First-principles data

CdHg2PdLi4 in I4/mmm by PBEsol, quasi-harmonic to first order → PBEsol Grüneisen parameter γ at 300 K 2.24, PBEsol thermal pressure coefficient at 300 K 5.27 MPa/K